Calculated properties

Q: What does HISS give for the (11-20) LiCrSe2 surface (P-3m1) (10.9 Å thin film)?
A: The total magnetic moment per atom is 0.75 μ_B/atom.

Q: What does GGA-PBEsol give for ScTi3Co6Ni2 (R3m)?
A: The total magnetic moment per atom is 0.24 μ_B/atom.

Q: What does GGA-PBEsol give for the (10-10) surface of Ti3Pd4In2 (P-3m1) (3.8 Å film)?
A: The total magnetic moment per atom is 0.26 μ_B/atom.

Task: estimate the r2SCAN+rVV10 result for the (110) MnFe2PdNi2 surface (P4/mmm) (7.4 Å thin film).
Answer: total magnetic moment per atom 1.98 μ_B/atom

Q: What does r2SCAN meta-GGA give for Ni3Fe2Co (P1)?
A: The total magnetic moment per atom is 1.61 μ_B/atom.

Q: What does r2SCAN+rVV10 give for the (100) VWMoGe6 surface (Fmm2) (9.3 Å thin film)?
A: The total magnetic moment per atom is 0.27 μ_B/atom.

Task: estimate the HISS result for the (110) surface of Fe4IrAl5 (P4/mmm) (8.2 Å film).
Answer: total magnetic moment per atom 1.02 μ_B/atom

Q: What does r2SCAN+rVV10 give for the (010) surface of TiTaO4 (P21/c) (9.4 Å film)?
A: The total magnetic moment per atom is 0.17 μ_B/atom.

Task: estimate the rev-vdW-DF2 result for TaCo2Te3 (P2_1/m).
Answer: total magnetic moment per atom 0.21 μ_B/atom

Q: What does GGA-PBEsol give for the (100) surface of Ru2Ir3Co2 (C2/m) (13.0 Å film)?
A: The total magnetic moment per atom is 0.38 μ_B/atom.

Q: What does r2SCAN+rVV10 give for Co4Pt3 (I4/mmm)?
A: The total magnetic moment per atom is 1.25 μ_B/atom.

Task: estimate the GGA-PBEsol result for a (110) film of SrLa2 (about 8 Å thick, with Eu for the outermost Sr).
Answer: total magnetic moment per atom 1.70 μ_B/atom